According to r2SCAN+rVV10, SrCaPdO3 (space group Imm2) has a magnetic moment per atom of 0.00 μB per atom.